Simulation summary

At the r2SCAN+rVV10 level, the band of the antisymmetric C-H stretch of CH3 bonded to C (2 modes per cell) at the reacting site before the step O-H* + O-Ru(EtCp)* → (O)2Ru* + EtCpH (earlier: Ru(EtCp)(dmpd) binds at O-H and loses dmpd as Hdmpd; dmpd = 2,4-dimethylpentadienyl) on SiO2 (amorphous, surface OH: 4.1 nm⁻²) (1.5 nm² supercell) (remark: one small patch, and a learned potential made the glass) shows an average interatomic distance in the bonds that stretch of 1.093 Å and a Cartesian spring constant between the bonded atoms along the internuclear axis of 29.9 eV/Å². According to rev-vdW-DF2, the band of the C-H stretch of CH bonded to two C and Pt (4 modes per cell) at the reacting site after the step Pt(MeCp)Me3 → C9H15Pt* + H* (Pt(MeCp)Me3 dissociates at a C-H bond of the ring's methyl) on Ru(0001) with hcp-site O at one-quarter-monolayer coverage in a (2×2) arrangement (1.0 nm² supercell) (remark: the product may have lower forms) has an average interatomic distance in the bonds that stretch of 1.089 Å. According to rev-vdW-DF2, the band of the O-H stretch of hydrogen-bonded OH bonded to two Hf (4 modes per cell) on hydroxylated monoclinic HfO2(001), with 7.6 bridging OH per nm² (1.1 nm² cell) has an average interatomic distance in the bonds that stretch of 0.995 Å.